At the HSE06 on r2SCAN geometries level, an O atom (bonded to 3 Ga; to 2 Ga without the defect; 3.27 Å from the defect) at an O vacancy holding two H (charge 0; as two H on metals; the missing O was bonded to 3 Ga; nearest metals Ga at 1.6 Å, Ga at 2.0 Å, Ga at 2.1 Å, Ga at 3.0 Å and Ga at 3.6 Å) in amorphous Ga2O3 (remark: such values missed their lab check; a learned potential made the glass) shows a quadrupole coupling C_Q of ¹⁷O of 4.84 MHz.
According to DFT (r2SCAN), an O atom (bonded to 2 In and 2 Zn; 3.26 Å from the defect) at interstitial H (charge -1; as H on metal; nearest metals Zn at 1.6 Å, In at 2.0 Å, Zn at 2.4 Å, Zn at 2.7 Å and Zn at 3.1 Å) in amorphous In-Zn-O with In:Zn = 1:1 (remark: such values missed their lab check; a learned potential made the glass; usually not the lowest form at this charge; includes a lasting rearrangement of the glass) has a quadrupole coupling C_Q of ¹⁷O of 2.10 MHz and a field-gradient asymmetry η of 0.24.